## SiC [#8]
PBEsol results
energy of mixing from Si and C in the C2/m structure: -121.2 meV/atom

## Si7C [#8]
Tersoff (force field) results
energy of mixing from Si and C in the C2/m structure: -29.05 meV/atom